Relaxed structures from a DFT study of interstitial O near the interface of monoclinic HfO2(001) on amorphous SiO2

They can include metastable forms and reference structures, such as a clean host or a free molecule. Learned potentials proposed many of the starting structures, and made any amorphous part.

A periodic cell (Hf100O357Si78, charge +1, net moment 1 μB), relaxed in HSE06:
535
Lattice="11.5873 11.5557 0 -11.3424 11.5557 0 0 0 26.6217" pbc="T T T"
O -0.965 1.833 0.109
O 0.527 4.084 0.058
O 2.874 8.647 0.1
O -3.524 8.836 0.105
O 7.942 8.842 0.105
O -8.008 11.33 0.096
O 3.453 11.325 0.09
O -0.838 13.388 0.115
O 0.652 15.638 0.057
O 3.001 20.201 0.091
O 1.175 6.731 0.218
O 1.305 18.292 0.213
O -5.184 15.714 0.316
O 6.285 15.706 0.307
O -1.831 5.306 0.521
O 0.583 9.314 0.526
O -8.559 13.86 0.517
O 2.895 13.86 0.503
O -1.707 16.854 0.526
O 0.713 20.866 0.513
O -3.884 11.816 0.623
O 7.578 11.822 0.616
Hf -5.778 11.412 0.694
Hf 5.692 11.409 0.685
O -6.012 7.022 0.757
O 5.463 7.023 0.751
Hf 3.56 6.786 0.955
Hf -1.475 9.017 0.986
Hf 3.666 18.342 0.955
Hf -1.341 20.574 0.975
Hf 0.786 2.232 1.227
Hf 0.908 13.797 1.237
Hf -3.705 4.489 1.254
Hf -3.584 16.048 1.257
Hf 9.247 12.348 1.409
Hf -2.224 12.354 1.422
Hf -6.614 14.754 1.399
Hf 4.853 14.755 1.395
Hf 0.125 5.582 1.596
Hf -9.056 10.102 1.554
Hf 2.41 10.108 1.566
Hf 0.251 17.148 1.59
Hf -4.648 7.992 1.682
Hf 6.826 7.997 1.68
O 3.62 4.911 1.764
O -10.144 11.873 1.781
O 1.322 11.879 1.783
O -3.029 14.246 1.823
O 8.438 14.245 1.818
O 3.742 16.461 1.762
O -5.606 9.735 1.893
O 5.856 9.735 1.888
O -0.842 7.354 2.004
O -0.712 18.912 2.008
O -1.339 10.694 2.401
O 10.128 10.693 2.399
O -5.87 13.008 2.366
O 5.592 13.007 2.358
O 0.908 3.776 2.547
O -3.722 6.169 2.466
O 1.029 15.337 2.549
O -3.598 17.727 2.468
O -8.178 8.36 2.567
O 3.286 8.357 2.569
O -0.642 1.746 2.74
O -2.85 8.67 2.721
O 8.618 8.671 2.72
O -0.52 13.304 2.746
O 1.671 6.27 2.828
O -7.604 10.966 2.783
O 3.86 10.965 2.785
O -5.039 15.577 2.832
O 6.424 15.574 2.826
O 1.802 17.828 2.823
O -1.144 5.116 3.229
O -7.797 14.413 3.23
O 3.662 14.409 3.223
O -1.017 16.675 3.231
O 1.251 9.742 3.275
O -3.2 12.117 3.29
O 8.264 12.114 3.282
O 1.373 21.296 3.27
O -5.579 7.582 3.491
O 5.886 7.582 3.488
Hf 2.621 4.621 3.701
Hf -1.973 6.97 3.715
Hf -6.628 9.352 3.75
Hf -11.126 11.558 3.656
Hf 0.337 11.56 3.662
Hf 7.271 13.848 3.691
Hf -4.198 13.852 3.698
Hf 2.745 16.177 3.7
Hf -1.848 18.527 3.714
Hf 4.839 9.35 3.75
Hf -7.372 12.612 4.035
Hf 4.093 12.613 4.034
Hf 1.769 7.932 4.136
Hf -2.8 10.302 4.106
Hf 8.668 10.303 4.101
Hf 1.893 19.49 4.133
Hf -0.605 3.352 4.162
Hf -5.149 5.69 4.18
Hf -0.485 14.913 4.165
Hf -5.026 17.249 4.181
O -9.405 12.347 4.412
O 2.06 12.346 4.414
O -2.608 3.039 4.511
O 4.322 5.392 4.484
O -4.809 10.03 4.464
O 6.657 10.029 4.46
O -2.486 14.596 4.515
O 4.445 16.945 4.483
O -0.239 7.561 4.567
O -0.114 19.115 4.569
O -0.92 10.559 5.049
O 10.546 10.558 5.047
O -5.481 12.876 5.039
O 5.985 12.876 5.034
O 1.307 3.641 5.104
O -3.247 5.935 5.119
O 1.43 15.197 5.104
O -3.125 17.49 5.121
O -7.821 8.254 5.16
O 3.644 8.255 5.16
O -0.309 1.47 5.337
O 4.381 10.725 5.349
O -0.186 13.026 5.34
O 2.069 6.08 5.417
O -2.51 8.388 5.374
O -7.085 10.725 5.35
O -4.736 15.337 5.39
O 6.73 15.338 5.386
O 2.192 17.635 5.416
O -2.386 19.943 5.373
O 1.364 8.973 5.92
O -3.184 11.303 5.927
O 8.282 11.304 5.922
O -7.746 13.605 5.903
O 3.719 13.607 5.9
O 1.487 20.53 5.919
O -0.966 4.386 5.957
O -5.507 6.597 6.049
O -0.843 15.943 5.961
O 5.958 6.598 6.051
Hf 1.596 1.74 6.286
Hf -2.981 4.058 6.348
Hf -0.61 8.622 6.345
Hf -5.182 10.964 6.299
Hf 6.285 10.963 6.295
Hf 1.719 13.297 6.288
Hf -0.486 20.177 6.343
Hf 3.931 6.36 6.379
Hf -2.859 15.614 6.352
Hf 4.053 17.916 6.378
Hf -8.357 9.657 6.747
Hf 3.108 9.658 6.746
Hf -1.437 11.977 6.716
Hf 10.028 11.977 6.712
Hf -6.024 14.31 6.721
Hf 5.442 14.311 6.718
Hf 0.774 5.067 6.79
Hf -3.764 7.351 6.794
Hf 0.898 16.624 6.792
Hf -3.64 18.906 6.794
O -9.326 11.447 7.043
O 2.139 11.448 7.043
O 4.368 4.536 7.144
O -4.746 9.128 7.107
O 6.719 9.127 7.104
O -2.37 13.794 7.138
O 9.095 13.793 7.133
O 4.491 16.092 7.144
O -0.147 6.859 7.239
O -0.023 18.414 7.24
O -0.586 10.28 7.646
O -0.464 21.835 7.644
O 1.651 3.356 7.714
O -5.135 12.607 7.661
O 6.331 12.607 7.657
O 1.773 14.911 7.714
O -2.893 5.657 7.769
O -7.464 7.96 7.767
O 4.001 7.961 7.767
O -2.77 17.212 7.773
O 0.106 1.29 7.948
O -6.678 10.519 7.934
O 4.787 10.52 7.93
O 2.45 5.917 8.041
O -2.109 8.192 8.036
O 0.228 12.845 7.95
O -4.32 15.181 7.995
O 7.145 15.18 7.992
O 2.574 17.471 8.042
O -1.985 19.747 8.034
O 2.008 9.301 8.507
O -2.517 11.636 8.52
O 8.949 11.636 8.516
O -7.063 13.988 8.539
O 4.403 13.987 8.536
O 2.132 20.857 8.508
O -0.308 4.708 8.618
O -0.187 16.263 8.619
O -4.8 7.035 8.678
O 6.665 7.035 8.679
Hf -5.797 8.807 8.942
Hf 5.669 8.806 8.938
Hf -10.375 11.113 8.874
Hf 1.09 11.112 8.875
Hf -3.432 13.427 8.904
Hf 8.035 13.427 8.899
Hf 3.323 4.208 8.974
Hf 3.448 15.763 8.974
Hf -1.231 6.511 9.069
Hf -1.108 18.067 9.069
Hf -6.64 12.153 9.287
Hf 4.828 12.153 9.283
Hf 0.161 2.893 9.372
Hf -4.365 5.207 9.433
Hf -2.09 9.832 9.36
Hf 9.38 9.832 9.357
Hf 0.282 14.45 9.374
Hf -4.243 16.762 9.437
Hf 2.489 7.555 9.454
Hf 2.613 19.11 9.454
O -4.073 9.532 9.736
O 7.394 9.533 9.729
O -8.635 11.811 9.667
O 2.832 11.812 9.665
O -1.826 2.438 9.866
O 0.527 7.103 9.93
O -1.704 13.989 9.873
O -6.248 16.448 9.863
O 5.219 16.448 9.862
O 0.653 18.653 9.927
O -0.211 10.132 10.205
O -0.085 21.689 10.2
O 2.021 3.181 10.306
O -4.756 12.398 10.256
O 6.711 12.399 10.254
O 2.143 14.736 10.306
O -2.503 5.377 10.393
O -7.039 7.738 10.39
O 4.424 7.738 10.389
O -2.381 16.934 10.401
O 0.467 0.992 10.546
O -6.326 10.229 10.517
O 5.141 10.229 10.51
O 0.591 12.546 10.547
O -4.005 14.847 10.531
O 7.461 14.847 10.529
O 2.832 5.603 10.638
O 2.959 17.156 10.639
O -1.771 7.912 10.738
O -1.645 19.466 10.732
O 2.11 8.836 11.107
O -2.497 10.949 11.139
O 8.972 10.95 11.136
O -7.026 13.178 11.068
O 4.442 13.181 11.064
O 2.233 20.385 11.11
O -0.212 3.87 11.252
O -0.089 15.425 11.253
O -4.749 6.122 11.511
Hf -9.022 12.763 11.525
Hf 2.448 12.767 11.521
O -4.627 17.674 11.513
Hf -2.247 3.622 11.579
Hf 4.711 5.924 11.624
Hf -4.404 10.455 11.607
Hf 7.067 10.452 11.6
Hf -2.125 15.18 11.584
Hf 4.834 17.48 11.625
Hf 0.115 8.254 11.714
Hf 0.24 19.798 11.713
Hf -0.712 11.535 11.825
Hf 10.759 11.527 11.829
Hf -5.215 13.756 11.792
Hf 6.254 13.756 11.791
Hf -7.613 9.463 11.899
Hf 3.853 9.468 11.892
Hf 1.554 4.591 12.028
Hf 1.676 16.146 12.031
O -8.442 11.139 12.346
O 3.02 11.142 12.345
Hf -3.055 7.029 12.379
O -3.939 8.758 12.386
O 7.529 8.754 12.377
Hf -2.929 18.58 12.38
O -6.335 15.412 12.492
O 5.137 15.417 12.491
O 1.461 6.881 12.583
O 1.587 18.421 12.579
O -0.447 9.844 12.719
O -0.322 21.387 12.709
O 2.538 2.89 12.844
O -1.71 13.201 12.798
O 9.76 13.201 12.792
O 2.666 14.445 12.846
O -4.143 12.226 12.88
O 7.325 12.225 12.881
O -7.458 7.699 12.995
O 4.008 7.71 12.994
O -3.731 14.626 13.039
O 7.74 14.624 13.038
O -2.119 4.947 13.072
O -6.013 10.504 13.094
O 5.462 10.509 13.078
O -1.991 16.49 13.088
O -0.984 7.073 13.188
O -10.654 12.204 13.153
O 0.8 12.209 13.155
O -0.858 18.617 13.179
O 3.287 5.39 13.27
O 3.412 16.936 13.279
Si -7.35 14.661 13.539
Si 4.12 14.671 13.54
Si 2.723 6.882 13.585
O -6.566 13.156 13.6
O 4.91 13.164 13.592
Si -3.099 13.26 13.641
Si 8.374 13.257 13.639
Si 2.843 18.43 13.592
O 0.471 4.781 13.651
O 0.596 16.325 13.655
Si -0.885 5.575 13.926
Si -0.755 17.127 13.935
Si -6.317 11.61 14.235
Si 5.168 11.618 14.217
O 1.601 9.82 14.268
O 1.728 21.376 14.27
O -3.402 6.91 14.365
O -3.275 18.463 14.362
Si -10.646 11.274 14.464
Si 0.813 11.274 14.459
O 3.925 11.064 15.047
O 2.327 7.406 15.069
O -0.677 10.999 15.091
O 10.78 11.003 15.059
O -7.548 11.069 15.087
O -7.463 15.065 15.055
O 4.015 15.053 15.064
O 2.437 18.96 15.069
O -3.149 13.24 15.266
O 8.325 13.233 15.264
O -5.211 11.808 15.386
O 6.251 11.815 15.388
O -1.081 5.34 15.524
Si 1.632 8.796 15.53
O -0.93 16.921 15.538
Si 1.742 20.35 15.536
O -2.487 9.072 15.57
O 8.967 9.082 15.55
O -9.847 11.958 15.72
O 1.627 11.966 15.705
Si -3.245 7.634 15.771
Si -3.114 19.194 15.766
O 0.094 8.621 15.973
Si -1.098 9.731 16.011
O 0.197 20.185 15.953
Si -0.989 21.305 16.001
Si -4.46 12.95 16.223
Si 7.019 12.947 16.227
Si -8.58 11.13 16.308
Si 2.903 11.139 16.266
O 6.773 7.845 16.419
O -4.695 7.857 16.424
O -5.352 14.3 16.435
O 6.139 14.308 16.438
Si -6.747 15.137 16.483
Si 4.749 15.153 16.481
O -9.013 9.598 16.683
O 2.468 9.614 16.668
O 4.763 5.161 16.765
O 4.902 16.731 16.761
O -2.45 6.851 16.983
O -2.318 18.422 16.98
Si -1.239 5.793 17.057
Si -1.087 17.386 17.071
O -1.214 10.242 17.533
O 10.223 10.288 17.501
O 3.537 11.9 17.534
O -7.818 14.535 17.52
O 3.695 14.548 17.542
O 0.135 6.504 17.555
O -7.962 11.888 17.58
O 0.271 18.103 17.578
O -6.893 7.717 17.661
O 4.577 7.712 17.662
O -4.137 12.344 17.689
O 7.326 12.335 17.694
Si -5.383 8.321 17.788
Si 6.093 8.31 17.784
Si 4.213 6.15 17.921
O -5.14 9.906 17.876
O 6.32 9.898 17.875
Si 4.324 17.712 17.919
O 2.629 6.013 18.134
O 2.747 17.545 18.119
O -1.469 4.634 18.21
O -1.321 16.216 18.218
Si -8.282 13.262 18.38
Si 3.221 13.258 18.353
O 1.487 1.75 18.712
Si 1.182 6.277 18.74
Si -4.453 11.104 18.707
Si 7.049 11.077 18.702
O 1.642 13.276 18.686
Si 1.328 17.914 18.774
Si -1.429 10.608 19.059
Si 10.071 10.562 19.066
O 4.982 5.657 19.249
O -4.81 7.701 19.186
O 6.653 7.694 19.188
O 5.104 17.217 19.244
O -3.004 10.727 19.377
O 8.475 10.686 19.37
O -0.565 11.917 19.41
O 10.88 11.903 19.425
O 2.759 9.939 19.486
O 1.457 19.257 19.639
Si -0.781 4.331 19.678
O 0.655 5.096 19.692
O 1.23 7.631 19.656
O 4.069 13.248 19.713
O -7.381 13.298 19.702
Si -0.632 15.94 19.687
O 0.785 16.719 19.721
Si 0.51 13.041 19.805
Si 0.375 1.452 19.854
O -5.526 11.407 19.864
O 5.962 11.381 19.868
O -0.592 20.921 19.923
O -0.501 2.792 20.016
Si -5.328 6.438 20.049
O -0.737 9.44 19.996
O -0.316 14.384 20.005
Si 6.142 6.43 20.055
O -4.087 5.46 20.32
O -3.962 17.008 20.324
Si 0.572 8.739 20.541
O 1.927 9.993 20.517
O -9.645 10.113 20.458
Si 0.853 20.46 20.503
Si -6.536 12.354 20.691
Si 4.995 12.364 20.675
O -1.67 4.884 20.914
O -1.551 16.408 20.93
O -10.165 12.542 21.201
O 1.315 12.485 21.152
O -6.01 6.832 21.473
O 5.448 6.828 21.473
O -5.516 13.278 21.519
O 5.994 13.304 21.487
Si -3.136 5.036 21.552
Si -9.27 11.226 21.588
O -7.668 11.545 21.553
O 3.855 11.562 21.606
Si -3.018 16.568 21.558
Si 2.279 11.345 21.721
O -6.116 15.76 21.991
O 5.347 15.761 21.985
O 0.554 8.462 22.1
O -3.595 15.148 22.147
O 0.674 20.024 22.055
O 7.88 15.179 22.163
Si -5.098 14.561 22.38
Si 6.382 14.583 22.381
Si 5.031 5.708 22.568
Si 5.154 17.269 22.562
O -3.159 6.226 22.672
O -3.049 17.749 22.686
O -9.748 10.597 23.022
O 1.717 10.582 23.012
O 3.539 5.837 23.108
O 3.665 17.392 23.107
Si 0.869 20.879 23.412
Si 0.723 9.327 23.47
O -5.449 5.843 23.836
O -5.341 17.409 23.849
O -0.706 9.839 23.933
O -5.282 14.036 23.907
O 6.171 14.019 23.889
O -0.566 21.363 23.949
Si -4.064 6.625 23.979
Si -3.944 18.173 23.988
O -4.353 8.183 24.246
O 7.122 8.179 24.247
O -1.211 12.262 24.337
O 10.266 12.252 24.333
O -0.228 2.984 24.423
O 1.708 4.676 24.364
O -0.091 14.531 24.422
O 1.829 16.232 24.358
O -3.194 10.417 24.494
O 8.284 10.417 24.494
Si 3.217 5.177 24.566
O 1.335 8.416 24.623
O -7.809 12.995 24.594
O 3.643 12.981 24.579
Si 3.337 16.733 24.559
O 1.457 19.957 24.598
O -0.745 5.504 24.759
Si -1.679 10.783 24.815
Si 9.812 10.763 24.802
O -0.635 17.045 24.761
Si -6.533 13.992 24.908
Si 4.923 13.985 24.896
O 4.261 15.442 24.907
O -7.197 15.453 24.928
Si 0.333 4.355 25.073
Si 0.457 15.911 25.071
Si -0.366 1.609 25.213
Si -0.244 13.166 25.222
O -3.305 6.043 25.285
Si -4.198 9.418 25.301
Si 7.28 9.42 25.295
O -3.193 17.589 25.299
O 3.44 6.226 25.712
O -5.523 10.203 25.724
O 5.948 10.204 25.712
O -10.207 12.635 25.679
O 1.255 12.603 25.655
O 3.572 17.766 25.715
Si -1.772 6.221 25.775
Si -1.656 17.766 25.779
O -1.31 7.728 26.003
Si -8.572 12.656 25.986
Si 2.886 12.65 25.986
O -1.195 19.269 26.013
Si 1.375 8.213 26.232
Si 1.503 19.772 26.196
O -1.49 10.76 26.419
O 9.975 10.76 26.418
O -6.131 13.391 26.376
O 5.319 13.386 26.363
